Task: estimate the optB88-vdW result for tetragonal La2IrIn8 in P4/mmm, tetragonal.
Answer: calculated E_gap 0.00 eV

Task: estimate the LDA+U result for tetragonal Cr2TeO6 in P4_2/mnm, tetragonal (remark: not the ground state).
Answer: calculated E_gap 1.04 eV

Q: What does DFT-PBE give for LaTaP2Br2 in R-3m?
A: The calculated E_gap is 0.00 eV.

Q: What does hybrid DFT (HSE06) give for trigonal In2Ga4As5Sb in P3m1, trigonal (+2% uniaxial deformation along [11-20]) (remark: doubtful: the step to a band edge, which was taken from another method's bands, may not hold here)?
A: The calculated E_gap is 0.00 eV.